{"formula": "GaIn2N3", "sg": "Cmc2_1", "case": "lattice fixed to that of In2AlN3", "xc": "DFT-PBE", "mean distance to the closest neighbouring atom [Å]": 2.020, "average distance from the Ga site to its 4 nearest neighbors [Å]": 1.954}